Simulation summary

We ran optB88-vdW//r2SCAN+rVV10 on RuO4 adsorbed on a full inhibitor layer of (dimethylamino)dimethyl(octyl)silane (bound by SiMe2(nOct)(NMe2) → SiC12H28N* + ½ H2; 1.9 per nm²) on pristine Ru(0001) (simulation cell cross-section 1.57 nm²) (remark: not checked against measurements; the adsorbed precursor is ionized, so this holds only at about one per cell; the inhibitors move aside, over an unknown barrier) and found that its molecular adsorption energy (negative if bound) is -1.36 eV.

We ran r2SCAN+rVV10 on bis(ethylcyclopentadienyl)ruthenium adsorbed on a full inhibitor layer of (dimethylamino)dimethyl(octyl)silane (bound by SiMe2(nOct)(NMe2) → SiC12H28N* + ½ H2; 1.1 per nm²), less one molecule per cell, on clean TiN(100) (simulation cell cross-section 1.78 nm²) (remark: not checked against measurements; its electronic state is in doubt) and found that its molecular adsorption energy (negative if bound) is -1.28 eV.

We ran RPBE//r2SCAN+rVV10 on H2O adsorbed on a full inhibitor layer of pyridine (bound by pyridine → C5H4N* + ½ H2; 4.6 per nm²) on pristine Mo(110) (simulation cell cross-section 1.54 nm²) (remark: r2SCAN+rVV10 missed its lab check on layers' densities and losses) and found that its molecular adsorption energy (negative if bound) is 0.11 eV.

We ran optB88-vdW//r2SCAN+rVV10 on RuO4 adsorbed on a full inhibitor layer of 1-octanethiol (bound by OctSH → C8H17S* + ½ H2; 6.1 per nm²) on pristine Cu(111) (simulation cell cross-section 1.48 nm²) (remark: not checked against measurements) and found that its molecular adsorption energy (negative if bound) is -0.78 eV.

When H2O adsorbed on a full inhibitor layer of (dimethylamino)dimethyl(octyl)silane (bound by SiMe2(nOct)(NMe2) → SiC11H26N* + CH3*; 1.3 per nm²) on bare W(110) (1.48 nm² cell) is calculated with rev-vdW-DF2//r2SCAN+rVV10 (remark: r2SCAN+rVV10 missed its lab check on layers' densities and losses), the molecular adsorption energy (negative if bound) is -0.20 eV.

When H2 adsorbed on methylated amorphous SiO2 (a model of SiOCH), with 2.8 Si-CH3 and 1.4 OH per nm², carrying the product of O-H* + CoCp2 → O-Co(C5H5)* + CpH (simulation cell cross-section 1.45 nm²) is calculated with optB88-vdW//r2SCAN+rVV10 (remark: not checked against measurements; one patch of a glass that a learned potential made; the precursor's own reaction is doubtful; the slab may have a lower form), the molecular adsorption energy (negative if bound) is -0.64 eV.

We ran optB88-vdW//r2SCAN+rVV10 on tetraisopropoxohafnium adsorbed on a full inhibitor layer of (dimethylamino)trimethylsilane (bound by SiMe3(NMe2) + H* → SiC3H9* + C2H7N; 2.5 per nm²) on amorphous HfO2 film surface with an areal OH density of 6.7/nm² (simulation cell cross-section 1.19 nm²) (remark: not checked against measurements; crowded by its periodic images; one patch of a glass that a learned potential made) and found that its molecular adsorption energy (negative if bound) is -1.46 eV.

When MoCl5 adsorbed on a full inhibitor layer of pyridine (bound by pyridine → C5H4N* + ½ H2; 5.2 per nm²), less one molecule per cell, on bare c-TaN(100) (distorted) (simulation cell cross-section 1.54 nm²) is calculated with r2SCAN+rVV10 (remark: not checked against measurements; the adsorbed precursor is ionized, so this holds only at about one per cell; the ideal slab's distortion is peculiar to this cell), the molecular adsorption energy (negative if bound) is -2.49 eV.

When bis(ethylcyclopentadienyl)ruthenium adsorbed on a full inhibitor layer of butanal (bound by butanal → C4H7O* + ½ H2; 6.1 per nm²), less one molecule per cell, on pristine Co(0001) (simulation cell cross-section 1.47 nm²) is calculated with rev-vdW-DF2//r2SCAN+rVV10 (remark: not checked against measurements; the reference layer relaxed to a lower form), the molecular adsorption energy (negative if bound) is -0.46 eV.

When H2 adsorbed on disordered RuO2 layer on Ru(0001), with 3.8 OH per nm² (a model of ruthenium's native oxide), carrying the product of O-H* + MoOCl4 → O-MoOCl3* + HCl (1.57 nm² cell) is calculated with rev-vdW-DF2//r2SCAN+rVV10 (remark: not checked against measurements; its electronic state is in doubt; one patch of a glass that a learned potential made), the molecular adsorption energy (negative if bound) is -0.09 eV.

We ran optB88-vdW//r2SCAN+rVV10 on MoCl5 adsorbed on a full inhibitor layer of aniline (bound by aniline + OH* → C6H6N* + H2O; 4.9 per nm²) on OH-terminated wurtzite ZnO(0001) with a bridging hydroxyl density of 5.6 nm⁻² (simulation cell cross-section 1.44 nm²) (remark: not checked against measurements; the adsorbed precursor is ionized, so this holds only at about one per cell; the polar slab has an unscreened field) and found that its molecular adsorption energy (negative if bound) is -1.03 eV.

When (cyclopentadienyl)trimethoxohafnium adsorbed on clean C54-TiSi2(001) surface (simulation cell cross-section 1.57 nm²) is calculated with RPBE//r2SCAN+rVV10 (remark: not checked against measurements; the slab has a lower form), the molecular adsorption energy (negative if bound) is -1.03 eV.

We ran rev-vdW-DF2//r2SCAN+rVV10 on Si3H8 adsorbed on H/Si(110) (1 H on each first-layer Si) (simulation cell cross-section 1.25 nm²) (remark: not checked against measurements) and found that its molecular adsorption energy (negative if bound) is -0.36 eV.

When H2 adsorbed on amorphous Al2O3 with 7.2 OH per nm², carrying the product of O-H* + Mo(PhEt)2 → O-Mo(PhEt)(PhEt·H)* (2.22 nm² cell) is calculated with HSE06-D3(BJ)//r2SCAN+rVV10 (remark: not checked against measurements; one patch of a glass that a learned potential made; the slab has a lower form), the molecular adsorption energy (negative if bound) is -0.08 eV.

When HfCl4 adsorbed on a full inhibitor layer of trimethoxy(propyl)silane (bound by Si(nPr)(OMe)3 + H* → SiC5H13O2* + CH4O; 2.0 per nm²), less one molecule per cell, on amorphous WO3 with 4.1 OH per nm² (a model of tungsten's native oxide) (1.46 nm² cell) is calculated with r2SCAN+rVV10 (remark: not checked against measurements; one patch of a glass that a learned potential made), the molecular adsorption energy (negative if bound) is -1.59 eV.

We ran r2SCAN+rVV10 on HfCl4 adsorbed on a full inhibitor layer of aniline (bound by aniline → C6H6N* + H*; 3.6 per nm²), less one molecule per cell, on clean CoSi2(111) surface with Si-Co-Si trilayer termination (simulation cell cross-section 1.10 nm²) (remark: not checked against measurements) and found that its molecular adsorption energy (negative if bound) is -1.32 eV.

We ran r2SCAN+rVV10 on H2 adsorbed on amorphous Ta2O5 with 4.7 OH per nm², carrying the product of O-H* + Ru(cymene)(chd) → O-Ru(cymene)(chd·H)* (1.27 nm² cell) (remark: not checked against measurements; one patch of a glass that a learned potential made; the slab has a lower form) and found that its molecular adsorption energy (negative if bound) is -0.14 eV.

We ran optB88-vdW//r2SCAN+rVV10 on H2O adsorbed on a full inhibitor layer of bis(dimethylamino)dimethylsilane (bound by SiMe2(NMe2)2 → SiC6H17N2* + ½ H2; 1.2 per nm²) on pristine Pt(111) (simulation cell cross-section 1.67 nm²) (remark: r2SCAN+rVV10 missed its lab check on layers' densities and losses) and found that its molecular adsorption energy (negative if bound) is -0.51 eV.

We ran rev-vdW-DF2//r2SCAN+rVV10 on tetrakis(dimethylamido)hafnium adsorbed on a full inhibitor layer of 3-hexyne (bound by hexyne + H* → C6H11*; 2.8 per nm²) on wurtzite CoO(0001) with 5.7 bridging OH per nm² (a model of native cobalt oxide) (simulation cell cross-section 1.40 nm²) (remark: not checked against measurements; this method nearly closes the oxide's gap) and found that its molecular adsorption energy (negative if bound) is -0.49 eV.